First-principles data

Q: What does DFT (r2SCAN) give for the (101) ScRhGe surface (No. 62)?
A: The work function is 3.49 eV.

Q: What does DFT (r2SCAN) give for the (121) surface of Ni3Sn (Pmmn) (no spin)?
A: The work function is 4.71 eV.

Q: What does DFT (r2SCAN) give for the (0001) Pt₂Cu surface (No. 164)?
A: The work function is 5.67 eV.

Task: estimate the DFT (r2SCAN) result for the (130) surface of ZnSc6S4 (Cmcm).
Answer: work function 3.15 eV

Task: estimate the DFT (r2SCAN) result for the (11-22) NdCu₄Be surface (No. 187).
Answer: work function 3.64 eV

Q: What does DFT (r2SCAN) give for the (001) Ag₄Zn₃ surface (No. 139)?
A: The work function is 4.23 eV.

Q: What does DFT (r2SCAN) give for the (321) T1-Mo₅Si₃ surface?
A: The work function is 4.39 eV.

Q: What does DFT (r2SCAN) give for the (221) Cr3Si-type V₃As surface?
A: The work function is 3.95 eV.

Task: estimate the DFT (r2SCAN) result for the (11-20) TaZn₂ surface (No. 194).
Answer: work function 4.61 eV

Task: estimate the DFT (r2SCAN) result for the (114) surface of HfNi2Si3 (I4/mmm) (no spin).
Answer: work function 4.46 eV

Task: estimate the DFT (r2SCAN) result for the (170) CaAuIn₂ surface (No. 63).
Answer: work function 3.46 eV

Q: What does DFT (r2SCAN) give for the (102) surface of Mn4Co5Ga (P4/mmm)?
A: The work function is 4.10 eV.

Task: estimate the DFT (r2SCAN) result for the (100) Sr₄Cd₃Tl surface (No. 139).
Answer: work function 2.92 eV

Task: estimate the DFT (r2SCAN) result for the (111) Sc₃AgS surface (No. 62).
Answer: work function 3.09 eV

Q: What does DFT (r2SCAN) give for the (104) Sc₄OsPt₃ surface (No. 123)?
A: The work function is 3.94 eV.

Q: What does DFT (r2SCAN) give for the (311) Fe₃Co surface (No. 123)?
A: The work function is 4.16 eV.